DFT results

Nb₃WTe₆S₂, 2D sheet; SevenNet-0 (machine-learned potential); energy of mixing from W2Te3S and Nb2Te3S as such sheets -4.549 meV/atom